{"compound": "aqueous [Ti(HPO4)(OH)3(H2O)2]⁻", "system": "octahedral, singlet, ligand bound by 1 phosphoryl O, protonated at phosphoryl O; ligand, in any protonation state: phosphate", "method": "B3LYP-D4/C-PCM with 12 explicit outer waters", "average Ti–O(phosphoryl) bond length [Å]": 1.942, "average Ti–O(hydroxide) bond length [Å]": 1.857, "average Ti–O distance to the coordinated water molecules [Å]": 2.269, "nHB donated to outer-shell waters": 5, "number of hydrogen bonds donated to the solute by outer-shell water molecules": 9}
{"compound": "[TiO(H₂PO₄)(H₂O)₄]+ in aqueous media", "system": "octahedral, singlet, ligand bound by 1 phosphoryl O, protonated at phosphoryl O ×2; ligand, in any protonation state: phosphate", "method": "B3LYP-D4/C-PCM with 12 explicit outer waters", "average Ti–O(phosphoryl) bond length [Å]": 1.977, "average Ti=O bond length [Å]": 1.636, "average Ti–O distance to the coordinated water molecules [Å]": 2.218, "nHB donated to outer-shell waters": 8, "number of hydrogen bonds donated to the solute by outer-shell water molecules": 4}